DFT results

* Na3NiO3 in C2/m: DFT (r2SCAN) maximum local moment m_max 1.71 Bohr magnetons, μ0M 0.00 T, lowest energy among non-FM spin configurations, referenced to FM -200 meV per magnetic atom
* Th2FeAl4Ge2 in I4/mmm: DFT (r2SCAN) maximum local moment m_max 0.61 Bohr magnetons, μ0M 0.00 T, abs((N_↑ − N_↓)/(N_↑ + N_↓)) at EF 0.0 %, lowest energy among non-FM spin configurations, referenced to FM -7 meV per magnetic atom
* Na2Ni2TiO5 in Cm: r²SCAN+U maximum local moment m_max 1.66 Bohr magnetons, μ0M 0.00 T, lowest energy among non-FM spin configurations, referenced to FM -12 meV per magnetic atom
* T′-La438: r²SCAN+rVV10 (remark: the magnetic order is undecided) maximum local moment m_max 0.76 Bohr magnetons, μ0M 0.03 T, abs((N_↑ − N_↓)/(N_↑ + N_↓)) at EF 35 %, lowest energy among non-FM spin configurations, referenced to FM -3 meV per magnetic atom
* GdH2Cl in R-3m: r²SCAN+rVV10 maximum local moment m_max 6.82 Bohr magnetons, μ0M 0.00 T, lowest energy among non-FM spin configurations, referenced to FM -4 meV per magnetic atom
* CsMnWCl7 in P42/mmc: r²SCAN+rVV10 maximum local moment m_max 4.35 Bohr magnetons, μ0M 0.00 T, lowest energy among non-FM spin configurations, referenced to FM -8.4 meV per magnetic atom
* Li2MnCl4 in Imma: r²SCAN+rVV10 maximum local moment m_max 4.42 Bohr magnetons, μ0M 0.00 T, lowest energy among non-FM spin configurations, referenced to FM -4 meV per magnetic atom
* Ti2Cu3 in I4/mmm: DFT (r2SCAN) maximum local moment m_max 0.48 Bohr magnetons, μ0M 0.00 T, abs((N_↑ − N_↓)/(N_↑ + N_↓)) at EF 0.0 %, lowest energy among non-FM spin configurations, referenced to FM -3 meV per magnetic atom